Simulation summary

When MoTeS₄ (space group P2/m) is calculated with HSE06 hybrid DFT, the largest spin moment on one atom is 1.886 μB. We ran HSE06 hybrid DFT on manganese hexafluorotitanate (space group Fm3̄m) (uniaxial strain ∥ [111]: +2%) and found that its largest spin moment on one atom is 4.479 μB, its energy relative to the unstrained cell is 0.834 meV/atom and its uniaxial stress, positive in tension is 0.875 GPa. When WTiS₂Te₂ (space group P6̄m2) (uniaxial strain ∥ [112̄0]: -1%) is calculated with r2SCAN meta-GGA, the largest spin moment on one atom is 0.103 μB. When MoV₂S₅Te (space group P3m1) (in the W₂MoS₅Te lattice) is calculated with HISS, the largest spin moment on one atom is 1.710 μB. In the lab, Ni2GeO4 (spinel, Fd-3m) at ambient pressure shows an ordered moment of 2.2 μB (for Ni, neutron diffraction). We ran r2SCAN meta-GGA on spinel nickel germanate (8 GPa) and found that its largest spin moment on one atom is 1.669 μB. When Pt₃CoO₆ (space group Cmmm) (4 GPa) is calculated with HSE06 hybrid DFT (remark: not the ground state), the largest spin moment on one atom is 2.736 μB. When HgMn₄SeTe₄ (space group I4̄) (in the Cd₄HgSeTe₄ lattice) is calculated with MS0, the largest spin moment on one atom is 4.526 μB. When GaVF₆ (space group R3̄) ((0001)-plane biaxial strain: +2.25%, cell clamped out of plane) is calculated with r2SCAN meta-GGA, the largest spin moment on one atom is 1.658 μB, the energy relative to the unstrained cell is 2.147 meV/atom and the mean in-plane stress, positive in tension is 1.190 GPa. When NiCuGe₃O₈ (space group Cm) is calculated with PBEsol+SOC, the largest spin moment on one atom is 1.572 μB and the largest orbital moment on one atom, in size is 0.201 μB. When La2FeAlO6 (space group I4/m) (+1.5% biaxial strain in the (001) plane) is calculated with DFT (PBEsol) (remark: not the ground state; doubtful: two programs disagree under PBEsol), the largest spin moment on one atom is 3.858 μB and the energy relative to the unstrained cell is 4.653 meV/atom. We ran HSE06 hybrid DFT on Fe₂Sr₂OS₂Cl₂ (space group I4/mmm) (uniaxial strain ∥ [001]: +1%) and found that its largest spin moment on one atom is 3.570 μB, its energy relative to the unstrained cell is 0.489 meV/atom and its uniaxial stress, positive in tension is 0.795 GPa. When ZrMn₂CdO₆ (space group R3) is calculated with LAK, the largest spin moment on one atom is 4.420 μB. We ran HSE06 hybrid DFT on MnFeNiGa (space group F-43m) (at 10 GPa) (remark: doubtful: the run may have ended in a false, metastable or unconverged electronic or spin state) and found that its largest spin moment on one atom is 3.811 μB. We ran r2SCAN meta-GGA on Ca2MoInN (space group P4/mmm) (remark: doubtful) and found that its largest spin moment on one atom is 1.110 μB. We ran BLYP on AuFeF₆ (space group R3̄) (biaxially strained by +1.6% in the (101̄0) plane) and found that its largest spin moment on one atom is 3.757 μB. When Mn₃MgSeTe₃ (space group C2) is calculated with PBEsol+SOC, the largest spin moment on one atom is 4.108 μB and the largest orbital moment on one atom, in size is 0.034 μB.